DFT results

Task: estimate the DFT (PBEsol) result for Br substituting for Se in a sheet of ScSbSeTe2 (1 in 4).
Answer: work function 4.17 eV

Task: estimate the r2SCAN+D3(BJ) result for an As_S center (5-fold site) in Na2GeS3 in P21/c, no. 14 (sublattice concentration 1/12).
Answer: substitution energy 2.68 eV